Within r2SCAN+rVV10, the (101) surface of YScAg4 (P4/mmm) (10.0 Å film) is found to have a mean density of states in a window of roughly ±0.2 eV centred on E$_{F}$ of 0.507 states/eV per atom.
The (11-20) face of Au$_{3}$Pt (R-3m) (slab thickness = 5.7 Å) was studied in r2SCAN+SOC, where its mean density of states in a window of roughly ±0.2 eV centred on E$_{F}$ equals 0.532 states/eV per atom.
The (111) surface of Co (Fm-3m) (4.0 Å film) was studied in HSE06, where its mean density of states in a window of roughly ±0.2 eV centred on E$_{F}$ equals 0.174 states/eV per atom, its spin polarization P close to the Fermi level equals 47.35 % and its max. atomic spin moment m$_{s}$ equals 2.123 Bohr magnetons.
Within PBEsol, a (001) film of La2Au4Ag3 (about 7 Å thick (on the ordered crystal's own axes)) is found to have a mean density of states in a window of roughly ±0.2 eV centred on E$_{F}$ of 0.518 states/eV per atom.
Within PBEsol, the (100) face of Zn$_{2}$Rh$_{2}$Mg (P4/mbm) (slab thickness = 3.4 Å) is found to have a mean density of states in a window of roughly ±0.2 eV centred on E$_{F}$ of 0.618 states/eV per atom.
InCa$_{3}$O (P6$_{3}$/mmc) was studied in PBEsol, where its mean density of states in a window of roughly ±0.2 eV centred on E$_{F}$ equals 0.755 states/eV per atom, its isotropic shear modulus μ (Hill approximation) equals 15.94 GPa, its Young's modulus E in the Hill approximation equals 42.62 GPa, its second-order elastic constant C$_{11}$ equals 86.90 GPa, its second-order elastic constant C$_{12}$ equals 30.58 GPa and its second-order elastic constant C$_{13}$ equals 11.17 GPa.
Within HSE06, the (110) face of Mo$_{2}$Ta (P4/mmm) (slab thickness = 9.0 Å) (remark: doubtful) is found to have a mean density of states in a window of roughly ±0.2 eV centred on E$_{F}$ of 0.559 states/eV per atom.
Within PBEsol, the (100) face of Zn$_{5}$Cu$_{4}$Ba$_{2}$ (C2/m) (slab thickness = 10.2 Å) is found to have a mean density of states in a window of roughly ±0.2 eV centred on E$_{F}$ of 0.455 states/eV per atom.
Within r2SCAN+rVV10, the (11-20) surface of Co3Cu (R-3m) (7.4 Å film) is found to have a mean density of states in a window of roughly ±0.2 eV centred on E$_{F}$ of 0.784 states/eV per atom, a spin polarization P close to the Fermi level of -55.95 % and a max. atomic spin moment m$_{s}$ of 2.085 Bohr magnetons.
Fe$_{2}$YbGe$_{2}$ (I4/mmm) was studied in HSE06, where its mean density of states in a window of roughly ±0.2 eV centred on E$_{F}$ equals 0.516 states/eV per atom and its spin polarization P close to the Fermi level equals -14.62 %.
Mo$_{5}$NbTi (Fmm2) was studied in optPBE-vdW, where its mean density of states in a window of roughly ±0.2 eV centred on E$_{F}$ equals 0.854 states/eV per atom.
The (110) face of ZnZr$_{3}$N (Cmcm) (slab thickness = 12.7 Å) was studied in HSEsol, where its mean density of states in a window of roughly ±0.2 eV centred on E$_{F}$ equals 0.642 states/eV per atom.
The (101) face of In$_{4}$CuAu (P4/mmm) (slab thickness = 11.1 Å) was studied in WC, where its mean density of states in a window of roughly ±0.2 eV centred on E$_{F}$ equals 0.455 states/eV per atom.
Within PBEsol, the (110) face of B2 AlDy (slab thickness = 5.0 Å) (remark: doubtful) is found to have a mean density of states in a window of roughly ±0.2 eV centred on E$_{F}$ of 3.800 states/eV per atom.
A (10-11)-oriented slab of PtRh (approx. thickness: 9 Å, orientation: {533} (parent cubic basis)) was studied in HSE06, where its mean density of states in a window of roughly ±0.2 eV centred on E$_{F}$ equals 1.000 states/eV per atom.
Within r2SCAN, Ga$_{5}$AgMg$_{4}$ (P4/mmm) (remark: doubtful) is found to have a mean density of states in a window of roughly ±0.2 eV centred on E$_{F}$ of 0.294 states/eV per atom.
Within r2SCAN, the (110) face of Mo$_{3}$W$_{4}$ (C2/m) (slab thickness = 4.3 Å) is found to have a mean density of states in a window of roughly ±0.2 eV centred on E$_{F}$ of 1.008 states/eV per atom.
Within PBEsol, a (100) film of Pt5Ag6 (about 9 Å thick ({211} on the underlying cubic axes), with Ni for the outermost Pt) is found to have a mean density of states in a window of roughly ±0.2 eV centred on E$_{F}$ of 1.025 states/eV per atom, a spin polarization P close to the Fermi level of -51.04 % and a max. atomic spin moment m$_{s}$ of 0.595 Bohr magnetons.
Within PBEsol, Zr$_{3}$SiN (Cmcm) is found to have a mean density of states in a window of roughly ±0.2 eV centred on E$_{F}$ of 0.460 states/eV per atom, an isotropic shear modulus μ (Hill approximation) of 101.4 GPa, a Young's modulus E in the Hill approximation of 254.6 GPa, a Poisson's ratio ν$_{H}$ in the Hill approximation of 0.256, a longitudinal sound speed in the polycrystalline material of 6.906 km/s and a polycrystalline transverse sound velocity of 3.958 km/s.
The (110) face of Pt$_{8}$Ir (I4/mmm) (slab thickness = 5.9 Å) was studied in PBEsol, where its mean density of states in a window of roughly ±0.2 eV centred on E$_{F}$ equals 1.665 states/eV per atom.
Within LDA (VWN), the (100) surface of SrPdRuGe2 (I-4m2) (4.2 Å film) (remark: doubtful) is found to have a mean density of states in a window of roughly ±0.2 eV centred on E$_{F}$ of 0.619 states/eV per atom.
The (101) face of PdCo$_{2}$Ti$_{2}$ (P4/mbm) (slab thickness = 9.3 Å) was studied in PBEsol, where its mean density of states in a window of roughly ±0.2 eV centred on E$_{F}$ equals 0.904 states/eV per atom.
Within HSE06+D3(BJ), a sheet of NbPtS2Se2 (Pm) (3 layers) is found to have a mean density of states in a window of roughly ±0.2 eV centred on E$_{F}$ of 0.393 states/eV per atom.
The (010) face of Sc$_{5}$YS$_{6}$ (C2/m) (slab thickness = 11.0 Å) was studied in HSE06 (remark: doubtful), where its mean density of states in a window of roughly ±0.2 eV centred on E$_{F}$ equals 0.331 states/eV per atom.